| Compound | Space group | System | Method | Remark | Result |
|---|---|---|---|---|---|
| orthorhombic HfMoPt4 | Pmmm, #47 | - | r2SCAN-L | - | energy of formation -0.66 eV per atom |
| orthorhombic aluminum orthoniobate | P2_12_12, #18 | - | LDA | - | mean electron mass 1.24 electron masses |
| 4H-SnS2 | P63mc | +2.25% shear strain between [1-100] and [11-20] | PET-OMat-S+D3(BJ) (machine-learned potential) | - | lowest optical phonon at the zone centre (negative if imaginary) 26.65 cm⁻¹ |
| orthorhombic ordered Ga0.5Al0.5Sb | Pmm2, #25 | - | DD-r2SCANH | - | theoretical smallest direct gap 1.415 eV |
| cubic ordered Cr3Al0.5Ga0.5N | Fm-3m, #225 | - | r²SCAN | - | lowest optical phonon at the zone centre (negative if imaginary) 134.1 cm⁻¹ |
| tetragonal HfTe | P4/nmm, #129 | - | HSE06+D3(BJ) | doubtful: it relaxed to a cell whose proportions differ from the given one's by over 8% | theoretical band gap 0.00 eV |
| orthorhombic ordered HgPbTe1.5Se0.5 | Fmm2, #42 | - | MGGAC | - | hole mass (harmonic mean over directions) 0.626 m_e |
| tetragonal AsCuPdSe | P4/nmm, #129 | - | OFR2 | - | volume 21.7 Å³ per atom |
| rhombohedral Pb7Se4Te3 | R3m, #160 | - | HSE | - | theoretical band gap 0.90 eV |
| orthorhombic CSiW2 | Pmc2_1, #26 | - | GGA-PBEsol | - | energy of formation 0.12 eV per atom |
| CaFe2Si2 | I4/mmm | +2% uniaxial strain along [100] | GGA-PBEsol | - | density of states within about 0.2 eV of the Fermi level 0.873 states/eV per atom; spin polarisation near the Fermi level -39.24 %; largest spin moment on one atom 0.633 μB; energy relative to the unstrained cell 3.355 meV/atom; uniaxial stress, positive in tension 3.244 GPa |
| GaAl4P2As3 | I-4m2 | +1.5% uniaxial strain along [110] | HISS | - | theoretical smallest direct gap 2.494 eV |
| cubic BaFeO3 | Pm-3m, #221 | -1.2% equibiaxial strain in (111) | GGA-PBEsol | without LO-TO splitting | top optical phonon 472 cm⁻¹ |
| MgZn5S3Te3 | P3m1 | - | PET-OMAD-S (machine-learned potential) | - | shear modulus (Hill average) 23.30 GPa; Young's modulus (Hill average) 61.28 GPa; elastic constant C11 87.20 GPa; elastic constant C12 40.60 GPa; elastic constant C13 32.93 GPa; elastic constant C33 110.4 GPa |
| tetragonal NbZn2Zr3 | P4/mmm, #123 | - | GGA-PBEsol | - | resistivity at 300 K 40.9 μΩ cm |
| C2H3AgClN | P21/m | - | rVV10 | without LO-TO splitting | top optical phonon 3021 cm⁻¹ |